crystal & system & functional & remark & result \\
\hline
unsupported 8-cation-layer HfO$_2$ (-101) slab cleaved from the monoclinic P21/c phase & with 4 H2O taken up on each face per 35 Å² cell & r2SCAN on r2SCAN+rVV10 geometries & the same calculation in r2SCAN+rVV10 missed its lab check & surface formation energy (mean of both faces, relative to the crystal and free H2O at 0 K) -0.58 J/m²; binding energy per adsorbed H$_2$O relative to the pristine film (negative for favorable binding) -1.187 eV \\
free-standing (110) slab of tetragonal (P42/nmc) Hf$_{0.5}$Zr$_{0.5}$O$_2$ with 6 cation layers & indexed on a 3.6 × 3.6 × 5.2 Å cell, Hf and Zr in alternate planes, 1×2 cell, bare, held to its symmetry & r2SCAN on r2SCAN+rVV10 geometries & not checked against measurements; keeps its phase only while its symmetry is held & surface formation energy (mean of both faces) 1.84 J/m²; E − E(bulk monoclinic P21/c) 615.2 meV per cation; absolute vacuum-level difference between the two surfaces 0.00 eV \\
vacuum-separated ZrO$_2$ (111) slab containing 5 cation planes and constructed from the nonpolar orthorhombic structure (space group Pbcn) & indexed on a 5.0 × 5.6 × 5.2 Å cell, with 1 HF taken up on each face per 48 Å² cell & r2SCAN on r2SCAN+rVV10 geometries & not checked against measurements; the Pbcn crystal isn't quite a minimum; it may have no barrier to the lower form; only metastable & surface formation energy (mean of both faces, relative to the crystal and free HF at 0 K) 0.52 J/m²; E$_{form}$ from bulk monoclinic P21/c and free molecular HF at 0 K 281.4 meV per cation; binding energy per adsorbed HF relative to the pristine film (negative for favorable binding) -2.424 eV \\